| crystal | case | method | remark | result |
|---|---|---|---|---|
| an O vacancy with added 2 H near the interface of amorphous Al2O3 on amorphous InGaZn4O7 | 0.1 Å into the amorphous Al2O3 from interface 1 | HISS | one site in one model; the passivant doesn't stay bonded at the defect; the same calculation in HSE06 missed its lab check | thermodynamic transition level ε(+4/+2) relative to the valence band maximum of amorphous InGaZn<sub>4</sub>O<sub>7</sub> 2.23 eV |
| interstitial O near the a-HfO<sub>2</sub>/a-InGaZn<sub>4</sub>O<sub>7</sub> interface | 1.2 Å into the amorphous HfO2 from interface 1, bonded to 2 O at charge +2, bonded to 2 Hf + 1 Zn at charge -2 | DFT-HSE06 | one site in one model; a metastable level; the glass itself may hold the carrier; the defect moves or rebonds away from this site; this method missed its lab check | thermodynamic transition level ε(+1/0) relative to the valence band maximum of amorphous InGaZn<sub>4</sub>O<sub>7</sub> 0.40 eV; (+1/0) charge transition level below the CBM of amorphous InGaZn<sub>4</sub>O<sub>7</sub> 2.07 eV; thermodynamic transition level ε(+1/0) relative to the valence band maximum of amorphous HfO<sub>2</sub> 0.14 eV; (+1/0) charge transition level below the CBM of amorphous HfO<sub>2</sub> 5.41 eV; thermodynamic transition level ε(0/-1) relative to the valence band maximum of amorphous InGaZn<sub>4</sub>O<sub>7</sub> 2.19 eV; (0/-1) charge transition level below the CBM of amorphous InGaZn<sub>4</sub>O<sub>7</sub> 0.28 eV |